Simulation summary

formerly bare GaN(101̄0) after exchanging 2.0 N per nm² for Cl at 3 Cl per N, reaction N(surface) + 3/2 Cl2(g) → 3 Cl(surface) + 1/2 N2(g), 0.99 nm² cell
functional: r2SCAN+rVV10
remark: not checked against measurements
average reaction energy from zero to this coverage: -6.26 eV

initially bare C-type (bixbyite) In₂O₃(111) after 2-for-1 substitution of Cl for O at 1.7 O sites per square nanometer, reaction O(surface) + 2 HCl(g) → 2 Cl(surface) + H2O(g), 1.78 nm² cell
functional: rev-vdW-DF2//r2SCAN+rVV10
remark: not checked against measurements
average reaction energy from zero to this coverage: -2.71 eV
avg. reaction energy, initial coverage 0.6 nm⁻², final coverage as stated: -2.65 eV

initially bare Ge(100), with buckled dimers (p(2×2)), after adsorbing 3.1 H per nm², reaction 1/2 H2(g) → H(surface), 1.28 nm² cell
functional: (RPA+rSE)@PBEsol//r2SCAN+rVV10
remark: r2SCAN+rVV10 missed its lab check on metals
average reaction energy from zero to this coverage: -0.56 eV

a-Si₃N₄ with mixed NH₂/NH termination (restructured, HF uptake of 5.2 molecules nm⁻²), reaction HF(g) → HF(surface, split or whole), 1.16 nm² cell
functional: HSE06//r2SCAN+rVV10
remark: not checked against measurements; a rebuilt layer, which a real surface needn't reach; its edge-sharing tetrahedra may be unusually reactive; one patch of a glass that a learned potential made
average reaction energy from zero to this coverage: -1.78 eV
avg. reaction energy, initial coverage 3.4 nm⁻², final coverage as stated: -1.60 eV

copper (111) surface, bare before adsorption, with 4.6 × 10¹⁴ Br atoms/cm² adsorbed, reaction Br(g) → Br(surface), 0.66 nm² cell
functional: rev-vdW-DF2//r2SCAN+rVV10
remark: r2SCAN+rVV10 missed its lab check
average reaction energy from zero to this coverage: -3.08 eV

initially bare monoclinic ZrO2(-111), after replacing 6.8 O per nm² by 2 F each, reaction O(surface) + 2 HF(g) → 2 F(surface) + H2O(g), 1.33 nm² cell
functional: r2SCAN+rVV10
remark: not checked against measurements
average reaction energy from zero to this coverage: -1.93 eV
avg. reaction energy, initial coverage 5.3 nm⁻², final coverage as stated: -1.46 eV

ruthenium (0001) surface, bare before adsorption, with 1.3 × 10¹⁴ Cl atoms/cm² adsorbed, reaction Cl(g) → Cl(surface), 0.76 nm² cell
functional: RPBE//r2SCAN+rVV10
remark: r2SCAN+rVV10 missed its lab check
average reaction energy from zero to this coverage: -3.33 eV

hydroxylated wurtzite ZnO(0001) with 5.6 bridging OH per nm², in which 3.7 OH per nm² have been swapped for Br, reaction OH(surface) + HBr(g) → Br(surface) + H2O(g), 1.08 nm² cell
functional: r2SCAN+rVV10
remark: not checked against measurements; the polar slab has an unscreened field
average reaction energy from zero to this coverage: -1.29 eV
avg. reaction energy, initial coverage 1.9 nm⁻², final coverage as stated: -1.20 eV